Calculated properties

* amorphous SiO₂ film surface with an areal OH density of 4.1/nm², reaction [C2H5O]* + MoO2Cl2 → Cl* + [C2H5O]MoO2Cl at a full inhibitor layer of ethanol (bound by EtOH + OH* → C2H5O* + H2O; 3.4 per nm²), less one molecule per cell,, 1.45 nm² supercell: optB88-vdW//r2SCAN+rVV10 (remark: not checked against measurements; one patch of a glass that a learned potential made; the slab has a lower form) transition-state energy (relative to the separated reactants) 0.48 eV, activation barrier (from the adsorbed state) 1.21 eV, reaction energy (from the separated reactants to the adsorbed products) -0.09 eV, reaction energy (from the separated reactants to the separated products) 0.47 eV
* clean Ru(0001), reaction Hf(NO3)4 → HfN4O12* (with its ring open) at a full inhibitor layer of acetylacetone (enol) (bound by Hacac → C5H7O2* + ½ H2; 2.5 per nm²), 1.57 nm² supercell: r2SCAN+rVV10 (remark: not checked against measurements; from a constrained structure, not a true saddle; the inhibitors move aside, over an unknown barrier; the top may be a constrained point on the way into the layer) transition-state energy (relative to the separated reactants) -0.37 eV
* amorphous Si₃N₄ surface with 4.3 NH₂ nm⁻² and 4.3 NH nm⁻², reaction N-H* + Ru(EtCp)2 → N-Ru(EtCp)* + EtCpH (Ru(EtCp)2 = bis(ethylcyclopentadienyl)ruthenium) at a full inhibitor layer of HCOOH (bound by HCOOH + NH2* → CHO2* + NH3; 4.3 per nm²), 1.16 nm² supercell: ωB97M-V//r2SCAN+rVV10 (remark: not checked against measurements; its edge-sharing tetrahedra may be unusually reactive; one patch of a glass that a learned potential made; the slab has a lower form) transition-state energy (relative to the separated reactants) 2.33 eV, activation barrier (from the adsorbed state) 3.57 eV, shift of the transition-state energy by the inhibitor (inhibited less uninhibited surface, each at its best site) 0.34 eV, reaction energy (from the separated reactants to the adsorbed products) 0.97 eV, reaction energy (from the separated reactants to the separated products) 2.36 eV
* amorphous Al₂O₃ film surface with an areal OH density of 7.2/nm², reaction MoO2Br2 → MoO2Br* + Br* at a full inhibitor layer of bis(dimethylamino)dimethylsilane (bound by SiMe2(NMe2)2 + H* → SiC4H12N* + C2H7N; 1.8 per nm²), less one molecule per cell,, 1.11 nm² supercell: HSE06-D3(BJ)//r2SCAN+rVV10 (remark: not checked against measurements; one patch of a glass that a learned potential made; the slab has a lower form) transition-state energy (relative to the separated reactants) -0.41 eV, activation barrier (from the adsorbed state) 1.33 eV, shift of the transition-state energy by the inhibitor (inhibited less uninhibited surface, each at its best site) 0.20 eV, reaction energy (from the separated reactants to the adsorbed products) -1.28 eV